When the (10-10) face of LiSbTe2 in P-3m1, #164 (7.4 Å slab) is calculated with DFT (PBEsol), the CBM depth below vacuum is 4.10 eV.
We ran HSE06 hybrid DFT on the (001) face of gamma-lithium aluminium oxide (6.3 Å slab) and found that its CBM depth below vacuum is 2.06 eV.